DFT results

Task: estimate the r2SCAN result for MgLuPd4In2 (space group R-3m, #166) (+0.75% axial strain in the [0001] direction).
Answer: lattice constant a 4.639 Å, lattice constant c 22.78 Å, density 10.03 g/cm³, mean distance to the nearest neighbour 2.792 Å, shortest distance from Pd to its first shell of neighbours 2.776 Å and longest distance from Pd to its first shell of neighbours 3.367 Å

Task: estimate the HSE06 result for TlAlPo2 (space group I4/mcm, #140) (under biaxial strain of +1.5% in the (001) plane).
Answer: theoretical smallest direct gap 0.766 eV, median energy of the optical transitions 3.681 eV, energy relative to the unstrained cell 2.156 meV/atom and mean in-plane stress, positive in tension 0.662 GPa

Q: What does PET-MAD-S 1.6 (machine-learned potential) give for PdTaF6 (space group Fm-3m, #225)?
A: The elastic constant C11 is 13.41 GPa, the elastic constant C12 is 32.66 GPa and the elastic constant C44 is -2.92 GPa.

Task: estimate the LDA result for SrZrN2 (space group R-3m, #166).
Answer: formation energy -1.98 eV per atom

Q: What does PBEsol give for MgTiP2O8 (space group C2/m, #12)?
A: The formation energy is -2.65 eV per atom.

Q: What does PBEsol give for Pd4Au5 (space group C2/m, #12) (remark: doubtful: two programs disagree under PBEsol)?
A: The volume is 16.1 Å³ per atom.

Q: What does PET-OMat-S (machine-learned potential) give for V2AlN (space group P63/mmc)?
A: The volume is 11.8 Å³ per atom.

Task: estimate the r2SCAN result for HgSb2SeSCl2 (space group Cm, #8) (under biaxial strain of -2% in the (100) plane).
Answer: energy relative to the unstrained cell 2.513 meV/atom and mean in-plane stress, positive in tension -0.642 GPa

Task: estimate the BLYP result for ZrIrCo4 (space group F-43m, #216) (+1.5% axial strain in the [001] direction).
Answer: density of states within about 0.2 eV of the Fermi level 1.262 states/eV per atom, spin polarisation near the Fermi level -64.89 % and largest spin moment on one atom 1.428 μB

Q: What does HSE06 give for ordered GaP0.25As0.25Sb0.5 (space group Amm2, #38) (at 1.5 GPa)?
A: The longest distance from Ga to its first shell of neighbours is 2.605 Å and the change in volume is -2.230 %.

Q: What does GW (G0W0 from HSE06) give for Ba4YSbO8 (space group Cmmm, #65)?
A: The theoretical smallest direct gap is 5.335 eV.

Task: estimate the PBEsol result for Ruddlesden-Popper Sr2SnO4 (space group I4/mmm) (at 3 GPa).
Answer: onset of strong absorption (10 per μm) 4.438 eV, reflectance at 589 nm 12.23 %, refractive index at 589 nm 2.075, extinction coefficient at 589 nm 0.000, refractive index at 193 nm 2.361 and extinction coefficient at 193 nm 1.078

Q: What does PBEsol give for Rb2K2MgP2 (space group R-3m, #166)?
A: The formation energy is -0.30 eV per atom.

Task: estimate the LDA result for ordered Mg0.5Cd0.5O (space group P4/nmm, #129).
Answer: mean electron effective mass 0.24 electron masses

Task: estimate the HSE06 result for Mg4CuGa (space group I422) (at 2 GPa).
Answer: theoretical band gap 0.00 eV

Task: estimate the MACE-MPA-0 (machine-learned potential) result for Ta2NbW8 (space group C2/m, #12).
Answer: bulk modulus 334 GPa

Task: estimate the r2SCAN result for MgZnSiAl2 (space group I4mm, #107).
Answer: volume 17.6 Å³ per atom

Q: What does HSE06 give for Ti6C3N (space group C2)?
A: The density of states within about 0.2 eV of the Fermi level is 0.362 states/eV per atom.

Task: estimate the SevenNet-l3i5 (machine-learned potential) result for bismuth nickel oxide (space group Imma, #74) (remark: doubtful: it relaxed to a cell whose proportions differ from the given one's by over 8%; without LO-TO splitting).
Answer: highest zone-center phonon frequency 432 cm⁻¹

Task: estimate the vdW-DF-cx result for TiSn2NbSe8 (space group P3m1, #156) (under biaxial strain of -3% in the (0001) plane).
Answer: density of states within about 0.4 eV of the Fermi level 0.319 states/eV per atom

Task: estimate the PET-OMAD-S (machine-learned potential) result for Ba2Li3Se2Te2 (space group I4/mmm, #139).
Answer: volume 27.0 Å³ per atom

Task: estimate the BLYP result for LaPtAlO6 (space group P312, #149) ((10-10)-plane biaxial strain: -3%, cell clamped out of plane).
Answer: density of states within about 0.2 eV of the Fermi level 0.889 states/eV per atom, energy relative to the unstrained cell 22.44 meV/atom and mean in-plane stress, positive in tension -9.220 GPa

Task: estimate the Stillinger-Weber (force field) result for ordered Cd0.5Zn0.5S0.25Te0.75 (space group R3m, #160).
Answer: shear modulus (Hill average) 21.37 GPa, Young's modulus (Hill average) 56.33 GPa, elastic constant C11 78.46 GPa, elastic constant C12 37.96 GPa, elastic constant C13 35.22 GPa and elastic constant C33 90.77 GPa

Task: estimate the TPSS result for Ti7C2N5 (space group C2/m, #12) (at 12 GPa).
Answer: density of states within about 0.4 eV of the Fermi level 0.357 states/eV per atom